r2SCAN+rVV10 predicts that Ti2TeS6 (C2/m) has an IE (monolayer) of 6.00 eV, an electron affinity EEA of the free-standing monolayer of 5.49 eV, an overall nucleus-to-nucleus thickness of the 2D sheet of 2.93 Å, a relaxation strain of the exfoliated layer of 0.0 %, a d_interlayer (bulk) of 5.92 Å and a shortest interlayer contact distance d_min of 3.43 Å.

r2SCAN+rVV10 gives Pa2SCl8 (C2/m, no. 12) an IE (monolayer) of 7.44 eV, an electron affinity EEA of the free-standing monolayer of 5.57 eV, an overall nucleus-to-nucleus thickness of the 2D sheet of 4.97 Å, a d_interlayer (bulk) of 6.70 Å and a shortest interlayer contact distance d_min of 3.24 Å.

r2SCAN+U+rVV10 predicts that NiRe2O8 (C2/m) has an IE (monolayer) of 8.77 eV, an electron affinity EEA of the free-standing monolayer of 5.10 eV, a net magnetic moment of the monolayer of 2 μB per formula unit, an overall nucleus-to-nucleus thickness of the 2D sheet of 6.25 Å, a d_interlayer (bulk) of 5.66 Å and a shortest interlayer contact distance d_min of 2.88 Å.

r2SCAN+rVV10 predicts that CuAuBr2Cl2 (C2/c, no. 15) has an IE (monolayer) of 6.30 eV, an electron affinity EEA of the free-standing monolayer of 5.85 eV, an overall nucleus-to-nucleus thickness of the 2D sheet of 2.87 Å, a d_interlayer (bulk) of 5.98 Å and a shortest interlayer contact distance d_min of 3.59 Å.

r2SCAN+rVV10 gives LiSc2I6 (P-1) an IE (monolayer) of 4.34 eV, an electron affinity EEA of the free-standing monolayer of 3.77 eV, an overall nucleus-to-nucleus thickness of the 2D sheet of 3.81 Å, a d_interlayer (bulk) of 6.97 Å and a shortest interlayer contact distance d_min of 4.17 Å.

r2SCAN+rVV10 predicts that Cd3SnBr8 (R-3m, no. 166) has an IE (monolayer) of 6.30 eV, an electron affinity EEA of the free-standing monolayer of 3.68 eV, an overall nucleus-to-nucleus thickness of the 2D sheet of 3.22 Å, a relaxation strain of the exfoliated layer of -0.2 %, a d_interlayer (bulk) of 6.31 Å and a shortest interlayer contact distance d_min of 3.82 Å.

r2SCAN+U+rVV10 predicts that V2IBr3 (C2/m, no. 12) has an IE (monolayer) of 5.86 eV, an electron affinity EEA of the free-standing monolayer of 2.92 eV, an overall nucleus-to-nucleus thickness of the 2D sheet of 3.71 Å, a relaxation strain of the exfoliated layer of 0.0 %, a d_interlayer (bulk) of 6.53 Å and a shortest interlayer contact distance d_min of 3.93 Å.

r2SCAN+U+rVV10 predicts that Sn2VI6 (C2/m, no. 12) has an IE (monolayer) of 5.64 eV, an electron affinity EEA of the free-standing monolayer of 3.28 eV, a net magnetic moment of the monolayer of 3 μB per formula unit, an overall nucleus-to-nucleus thickness of the 2D sheet of 3.90 Å, a relaxation strain of the exfoliated layer of 0.0 % and a d_interlayer (bulk) of 7.03 Å.

r2SCAN+rVV10 gives BiI3 (P-31m) an IE (monolayer) of 6.74 eV, an electron affinity EEA of the free-standing monolayer of 3.83 eV, an overall nucleus-to-nucleus thickness of the 2D sheet of 3.62 Å, a relaxation strain of the exfoliated layer of 0.5 %, a d_interlayer (bulk) of 7.00 Å and a shortest interlayer contact distance d_min of 4.22 Å.

r2SCAN+rVV10 gives PbO (Cmcm, no. 63) an IE (monolayer) of 4.98 eV, an electron affinity EEA of the free-standing monolayer of 2.23 eV, an overall nucleus-to-nucleus thickness of the 2D sheet of 2.78 Å, a d_interlayer (bulk) of 6.30 Å and a shortest interlayer contact distance d_min of 3.94 Å.

r2SCAN+rVV10 predicts that Mg2SnBr6 (P-31m, no. 162) has an IE (monolayer) of 6.53 eV, an electron affinity EEA of the free-standing monolayer of 3.11 eV, an overall nucleus-to-nucleus thickness of the 2D sheet of 3.09 Å, a relaxation strain of the exfoliated layer of 0.0 %, a d_interlayer (bulk) of 6.34 Å and a shortest interlayer contact distance d_min of 3.77 Å.

r2SCAN+rVV10 predicts that Sn2Se3S (P-1) has an IE (monolayer) of 6.44 eV, an electron affinity EEA of the free-standing monolayer of 5.27 eV, an overall nucleus-to-nucleus thickness of the 2D sheet of 3.19 Å, a relaxation strain of the exfoliated layer of -0.2 %, a d_interlayer (bulk) of 6.29 Å and a shortest interlayer contact distance d_min of 3.79 Å.

r2SCAN+rVV10 gives Cu2WSe4 (P-42m, no. 111) an IE (monolayer) of 5.40 eV, an electron affinity EEA of the free-standing monolayer of 3.95 eV, an overall nucleus-to-nucleus thickness of the 2D sheet of 2.82 Å, a relaxation strain of the exfoliated layer of 0.0 %, a d_interlayer (bulk) of 5.51 Å and a shortest interlayer contact distance d_min of 3.80 Å.

r2SCAN+rVV10 gives TiSn2Se6 (C2/m, no. 12) an IE (monolayer) of 6.00 eV, an electron affinity EEA of the free-standing monolayer of 5.72 eV, an overall nucleus-to-nucleus thickness of the 2D sheet of 3.16 Å, a relaxation strain of the exfoliated layer of -0.2 %, a d_interlayer (bulk) of 6.24 Å and a shortest interlayer contact distance d_min of 3.75 Å.

r2SCAN+rVV10 gives BiInSe3 (Cmc21, no. 36) an IE (monolayer) of 6.06 eV, an electron affinity EEA of the free-standing monolayer of 4.65 eV, an overall nucleus-to-nucleus thickness of the 2D sheet of 7.03 Å, a d_interlayer (bulk) of 10.00 Å and a shortest interlayer contact distance d_min of 3.71 Å.

r2SCAN+U+rVV10 gives PbVI4 (C2/m, no. 12) an IE (monolayer) of 5.82 eV, an electron affinity EEA of the free-standing monolayer of 3.18 eV, a net magnetic moment of the monolayer of 3 μB per formula unit, an overall nucleus-to-nucleus thickness of the 2D sheet of 3.60 Å, a d_interlayer (bulk) of 6.90 Å and a shortest interlayer contact distance d_min of 4.08 Å.